Computed values

| Crystal | Space group | Functional | Hole eff. mass (c direction) [m_0] |
|---|---|---|---|
| C8H10CuNS | R3 | r²SCAN+rVV10 | 3.5 |